{"compound": "C-containing (101) twin boundary of NiSi (structure type MnP, C in interstitial positions)", "system": "solute concentration per unit boundary area: 0.99 nm⁻²", "method": "r2SCAN", "remark": "a lower structure may exist", "net Bader charge of the C solute atom [e]": -2.69}